{"formula": "CuIrS4", "sg": "#14", "xc": "r²SCAN", "resistivity–mean free path product along the worst axis [×10⁻¹⁶ Ω m²]": 89.8}
{"formula": "Cs3ThNp2Se6", "sg": "#12", "xc": "r²SCAN+rVV10", "electronic density of states at the Fermi level N(EF) [per eV per atom]": 0.33}
{"formula": "V6GaSb", "sg": "#200", "xc": "r²SCAN", "μ_0M_s [T]": 0.12, "Fermi-level spin polarization [%]": -33}
{"formula": "Pd5Pt", "sg": "#12", "xc": "r²SCAN", "nearest-neighbour Pd–Pd distance [Å]": 2.75, "NN Pd–Pt separation [Å]": 2.76}
{"formula": "MnInPuCl6", "sg": "#163", "xc": "HSE06", "calculated minimum direct band gap [eV]": 3.15}
{"formula": "Mn2IrS6", "sg": "#2", "xc": "r²SCAN+rVV10 shifted to the HSE06 gap", "zero-frequency electronic refractive index": 3.84, "electronic part of the relative permittivity (εel)": 14.7, "refractive index n (λ = 589 nm)": 4.02, "long-wavelength Δn": 1.185, "birefringence at 589 nm": 1.093, "direct absorption onset at α = 1 μm⁻¹ [eV]": 0.72}
{"formula": "Cr2CoNi9", "sg": "#123", "xc": "r²SCAN", "resistivity–mean free path product along the worst axis [×10⁻¹⁶ Ω m²]": 18.2, "transport spin polarization [%]": 18}
{"formula": "Ge3SiO8", "sg": "#154", "xc": "r²SCAN", "electric field gradient (EFG) Vzz at silicon nuclei [×10²¹ V/m²]": -0.74, "Si-site field-gradient asymmetry parameter": 0.97}